Calculated properties

## Sc2Cd2InGaC4 (I-42m)
PBE results
density: 5.482 g/cm³
mean distance to the nearest neighbour: 2.346 Å
lattice constant a: 5.436 Å
lattice constant c: 11.22 Å
mean distance from In to its 8 nearest neighbours: 2.619 Å
mean distance from Ga to its 8 nearest neighbours: 2.499 Å